Computed values

Formula & Space group & Case & Functional & Remark & Substitutional energy [eV] \\
\hline
rh-In$_2$O$_3$ & - & Pd substituting for In, 1 out of 12 & HSE06 & doubtful: it includes the strain energy of another functional's geometry & 4.41 \\
CoIn$_5$La & No. 123 & Zr substituting for La, 1 out of 4 & r2SCAN+rVV10 & - & 1.13 \\
La$_2$OS$_2$ & No. 72 & As substituting for O, 1 out of 6 & PBEsol & - & 6.76 \\
Cl$_6$K$_2$SnSr & No. 146 & Na substituting for K (site 2 of 2), 1 out of 6 & HSE06 & doubtful: it includes the strain energy of another functional's geometry & 0.45 \\
GdInIr & No. 157 & Pt substituting for Ir (next to 6 Gd and 3 In), 1 out of 9 & PET-OMat-S (machine-learned potential) & - & -0.89 \\
Al$_2$In$_4$NP$_5$ & No. 6 & Cd substituting for Al (site 2 of 2), 1 out of 4 & r2SCAN+rVV10 & - & 2.01 \\
Pt$_2$Se$_4$Te$_2$V & No. 12 & Bi substituting for Te, 1 out of 6 & r2SCAN & doubtful: it includes the strain energy of another functional's geometry & 0.32 \\
HgRbSbSe$_3$ & No. 14 & Al substituting for Hg, 1 out of 4 & SCAN & doubtful: it includes the strain energy of another functional's geometry & -1.35 \\
CsCl-type AlRu & - & Nb substituting for Al, 1 out of 16 & AM05 & doubtful: it includes the strain energy of another functional's geometry & -0.20 \\
CCsFO$_3$Sr & No. 38 & La substituting for Sr, 1 out of 4 & HSE06 & doubtful: it includes the strain energy of another functional's geometry & 1.97 \\
AsGa$_2$Sb & No. 1 & Cd substituting for Ga (site 4 of 4), 1 out of 16 & r2SCAN & - & 0.95 \\
Al$_3$PdRh$_2$ & No. 123 & Au substituting for Pd, 1 out of 4 & MACE-MPA-0 (machine-learned potential) & - & 1.22 \\
CaFe$_4$Sb$_{12}$ skutterudite & - & Si substituting for Sb, 1 out of 24 & PBEsol & - & 0.73 \\
Ta3B4 & Immm & O substituting for B (9-fold site), 1 in 20 & PBEsol & - & -0.16 \\
Ca$_3$MgSr & No. 221 & Zn substituting for Mg, 1 out of 6 & PBEsol & - & -0.04 \\
chalcopyrite AgGaSe$_2$ & No. 122 & Cd substituting for Ag, 1 out of 10 & r2SCAN+SOC & doubtful: it includes the strain energy of another functional's geometry & 0.31 \\
AgCu$_7$ & No. 10 & Li substituting for Cu (site 5 of 5), 1 out of 28 & HSE06 & doubtful: it includes the strain energy of another functional's geometry & -0.29 \\
C$_6$Cd$_2$N$_6$Ru & No. 162 & Se substituting for N, 1 out of 18 & r2SCAN & - & 3.33 \\
MgNOSc & No. 123 & Y substituting for Sc, 1 out of 8 & HSE06 & - & 1.08 \\
CSi & No. 156 & Se substituting for C (site 5 of 5), 1 out of 20 & AM05 & doubtful: it includes the strain energy of another functional's geometry & 3.29 \\
Ta6Mo & R-3m & W substituting for Ta (next to 3 Mo and 11 Ta), 1 in 24 & r2SCAN+SOC & doubtful: it includes the strain energy of another functional's geometry & 0.05 \\
F$_2$Mn$_2$OSe$_2$Sr$_2$ & No. 139 & As substituting for Se, 1 out of 8 & r2SCAN & - & 1.81 \\
Al$_5$In$_3$P$_8$ & No. 160 & Ti substituting for Al (site 4 of 5), 1 out of 20 & MACE-MPA-0 (machine-learned potential) & - & 0.46 \\
Bi$_4$F$_2$OSr$_8$ & No. 139 & Ge substituting for Bi (14-fold site), 1 out of 8 & MACE-MPA-0 (machine-learned potential) & - & 1.13 \\